Calculated properties

Ag4In5(100) surface in No. 12, 5.0 Å thick by HSE => vacuum work function 4.08 eV
Rb2K2HgP2 in R-3m, Al substituting for Hg, 1 in 4 by GGA-PBEsol (remark: doubtful: the moment doesn't fit the electron count, so bands are partly filled on this k-mesh) => calculated largest Eg near the Fermi energy 0.470 eV, calculated energy gap between occupied and unoccupied states 0.000 eV
La3BiIn4O12 in No. 6 by r²SCAN => avg. distance from La to its 8 NNs 2.613 Å, avg. distance from Bi to its 8 NNs 2.660 Å
L12 TiIr3 in Pm-3m, Au substituting for Ir, 1 in 24 by GGA-PBEsol => N(E) within ~0.4 eV of EF 0.679 states/eV per atom
ordered Sc0.5In0.5N in No. 115 by GGA-PBEsol => calculated largest Eg near the Fermi energy 1.246 eV, calculated energy gap between occupied and unoccupied states 1.246 eV
ordered WS1.5Te0.5 in No. 10, two-dimensional structure, 2 monolayers by TASK => conduction-band effective mass 0.53 m_e
Cd2GeSe4 in No. 121 by HSE => calculated largest Eg near the Fermi energy 2.276 eV, calculated energy gap between occupied and unoccupied states 2.276 eV
Sc2Ni3Si(10-10) surface in No. 194, 4.3 Å thick by PET-OMat-S (machine-learned potential) => γ_surf 1.63 J m-2
Ca2NiCu in R3m, (11-20) surface, 6.1 Å film by r²SCAN => calculated energy band gap 0.00 eV
TaNiGa in No. 157, Sn_Ga, substituted fraction x = 1/9 by r²SCAN => lattice constant a 6.348 Å, lattice parameter c 3.695 Å, doped-site bond distance d_avg, averaged over the 4 nearest neighbours 2.492 Å, change in cell volume per atom 1.829 %
PtCu4 in No. 139 by optB88-vdW (remark: doubtful: it includes the strain energy of another functional's geometry) => enthalpy of formation -0.03 eV/atom
L10 NiMn in P4/mmm by LDA => N(E) within ~0.4 eV of EF 1.033 states/eV per atom, degree of spin polarisation around EF -20.36 %, maximum local spin moment 3.267 Bohr magnetons, magnetocrystalline anisotropy energy (positive for an easy axis) 0.000 meV/atom, uniaxial magnetocrystalline anisotropy constant Ku (positive for easy axis) 0.000 MJ/m³, local orbital moment on the most magnetic species 0.013 Bohr magnetons
RuRh2Co in No. 123 by HSE (remark: doubtful: it includes the strain energy of another functional's geometry) => enthalpy of formation -0.06 eV/atom
CaCoNiSi2(100) surface in No. 119, 5.8 Å thick by r²SCAN+rVV10 => vacuum work function 4.04 eV
Ag2InGaSe2Te2 in C2, (100) surface, 12.5 Å film by GGA-PBEsol (remark: doubtful: the gap is so narrow that the bands may be crossed or inverted) => calculated direct band gap 0.175 eV
6R-TaS2, Cr_Ta (site 1 of 2), substituted fraction x = 1/8 by rVV10 => N(E) within ~0.4 eV of EF 0.479 states/eV per atom, degree of spin polarisation around EF -5.04 %, net spin magnetic moment per cell 2.9 Bohr magnetons, maximum local spin moment 2.451 Bohr magnetons
TiTaNbRh in P4mm, (110) surface, 9.0 Å film by HSE => calculated energy band gap 0.00 eV
IrRh3Cu3(0001) surface in No. 176, 8.6 Å thick by HSE => vacuum work function 4.95 eV
ordered In1.5Al0.5NP in No. 38, neutral V_P, supercell size: 32 atoms by LDA (remark: doubtful) => net spin magnetic moment per cell 0.000 Bohr magnetons, maximum local spin moment 0.000 Bohr magnetons
Pb7S5Se2 in No. 2 by HISS (remark: doubtful) => reciprocal of the direction-averaged inverse hole effective mass 0.146 m_e
Zr2TaS6 in No. 12, two-dimensional structure, 2 monolayers by HSE06+D3(BJ) (remark: doubtful) => vacuum work function 5.27 eV
AgIn3Sb2Te2 in P-4m2, Al substituting for In (next to 2 Sb and 2 Te), 1 in 12 by LDA (remark: doubtful: it includes the strain energy of another functional's geometry) => substitution energy -0.20 eV
TiSiSb, (100) thin film, slab thickness of about 9 Å, indexed in the ordered cell, Ti atoms nearest the surface replaced with Hf by GGA-PBEsol => N(E) within ~0.2 eV of EF 0.673 states/eV per atom
TaTiCo3Ru3 in Pm by SevenNet-0 (machine-learned potential) => B0 217 GPa